Task: estimate the a test of r2SCAN+U's magnetic order (no splitting calculated) result for MnGeO4 (I41md) (remark: not an altermagnet).
Answer: average altermagnetic spin splitting (HSE06) 0.000 eV

Task: estimate the DFT-HSE06 result for AgF2 (silver(II) fluoride) (P41212).
Answer: average altermagnetic spin splitting (HSE06) 0.072 eV

Task: estimate the a test of r2SCAN+U's magnetic order (no splitting calculated) result for GeVF5 (C2/c) (remark: not an altermagnet).
Answer: average altermagnetic spin splitting (HSE06) 0.000 eV

Q: What does DFT-HSE06 give for Fe2O5 (Imm2)?
A: The average altermagnetic spin splitting (HSE06) is 0.187 eV.

Q: What does DFT-HSE06 give for Mn(NO3)2 (Pa-3)?
A: The average altermagnetic spin splitting (HSE06) is 0.006 eV.

Q: What does a test of r2SCAN+U's magnetic order (no splitting calculated) give for the strontium titanium oxide SrTi11O20 (P-1) (remark: not an altermagnet)?
A: The average altermagnetic spin splitting (HSE06) is 0.000 eV.

Q: What does DFT-HSE06 give for the vanadium technetium oxide VTc2O6 (P42/mnm)?
A: The average altermagnetic spin splitting (HSE06) is 0.019 eV.

Task: estimate the DFT-HSE06 result for the bismuth ruthenium oxide BiRuO4 (C2/c).
Answer: average altermagnetic spin splitting (HSE06) 0.145 eV

Q: What does a test of r2SCAN+rVV10's magnetic order (no splitting calculated) give for the potassium titanium oxide KTiO2 (P41212) (remark: not an altermagnet)?
A: The average altermagnetic spin splitting (HSE06) is 0.000 eV.

Q: What does DFT-HSE06 give for Ti2OsO6 (P21/c)?
A: The average altermagnetic spin splitting (HSE06) is 0.099 eV.

Q: What does DFT-HSE06 give for ZrRuO4 (I41md)?
A: The average altermagnetic spin splitting (HSE06) is 0.215 eV.

Task: estimate the a test of r2SCAN+U's magnetic order (no splitting calculated) result for GdMo16O44 (P1) (remark: not an altermagnet).
Answer: average altermagnetic spin splitting (HSE06) 0.000 eV